DFT results

crystal  case  method  computed E$_g$ (direct) [eV]
CuAu-ordered GaAlAs$_2$  uniaxially strained by -1.2% along [001]  GW (G0W0@PBE)  1.871